{"formula": "RaSnO3", "sg": "Pm-3m", "xc": "r²SCAN", "B_0 [GPa]": 152}